Simulation summary

- gas-phase dissociative electron attachment e⁻ + SiHMe2Cl → SiMe2Cl⁻ + H: PBE0-D3(BJ)//ωB97X-D3(BJ) (remark: not checked against measurements) thermodynamic energy threshold E_thr at 0 K 2.39 eV